Simulation summary

According to LDA+U, HfTiV2O8 (space group Pm, No. 6) has a largest atomic spin magnetic moment of 1.033 μ_B.
At the CHGNet 0.3.0 (machine-learned potential) level, the (100) surface of PbFCl-type NdSF (thickness t = 3.9 Å) shows a surface energy σ of 0.51 J m⁻².
According to r²SCAN, La6Te3SeS2 (space group C2/m, No. 12) has a density of electronic states g(E) within roughly 0.4 eV on either side of the Fermi level of 0.492 states/eV per atom.
According to PBEsol, the (001) surface of WPd12 (space group Im-3) (3.7 Å film) has a WF of 4.89 eV.
At the TM level, the (10-11) surface of Pd2Ni2Zn3 (space group R-3m, No. 166) (thickness t = 3.5 Å) shows a density of electronic states g(E) within roughly 0.2 eV on either side of the Fermi level of 0.505 states/eV per atom.
At the HSE06 level, the (10-10) surface of Hf2Ni4ZnIn (space group P-3m1, No. 164) (thickness t = 3.6 Å) shows a density of electronic states g(E) within roughly 0.2 eV on either side of the Fermi level of 0.540 states/eV per atom.
According to HSE06, the (11-20) surface of YCuSi (space group P-6m2, No. 187) (thickness t = 8.1 Å) has a WF of 3.83 eV.
At the HSE12s level, the (001) surface of KLiCu2Br4 (space group I222, No. 23) (thickness t = 8.3 Å) shows an electron affinity of 2.62 eV.
At the r²SCAN+SOC level, Cd substituting for Ta in L12 TaRh3 (space group Pm-3m) (1 in 8) shows a density of electronic states g(E) within roughly 0.4 eV on either side of the Fermi level of 0.653 states/eV per atom.
According to PET-OMAD-S (machine-learned potential), a neutral B vacancy (V_B) (site 3 of 3) in Mo2Ir3B5 (space group Imm2, No. 44) (50-atom cell, μi = μi(pure element)) has a ΔEf of 2.41 eV.
According to r²SCAN, Cd6S5Se (space group P2/m, No. 10) has a length of lattice vector a of 6.730 Å, a length of lattice vector b of 3.885 Å and a c-axis lattice parameter of 9.515 Å.
At the SCAN0 level, a neutral Pb vacancy (V_Pb) (site 1 of 4) in Pb4SnSe2Te3 (space group Cm, No. 8) (30-site supercell) (remark: doubtful) shows a calculated width of the largest electronic gap close to EF of 1.151 eV.
According to r²SCAN, YFeAl4 (space group Pmma, No. 51) has a heat of formation of -0.41 eV/atom.
According to r²SCAN+rVV10, the (110) surface of RuPtNiAl3 (space group P4mm) (4.3 Å film) has a WF of 4.93 eV.
According to BEEF-vdW, a neutral Hf vacancy (V_Hf) in HfNi3Ge2 (space group P63/mmc, No. 194) (36-site supercell) has a density of electronic states g(E) within roughly 0.4 eV on either side of the Fermi level of 0.594 states/eV per atom.
At the r²SCAN level, a neutral As vacancy (site 2 of 2) in Y8SiAs4S3 (space group R-3m) (32-atom cell) shows a density of electronic states g(E) within roughly 0.4 eV on either side of the Fermi level of 0.293 states/eV per atom.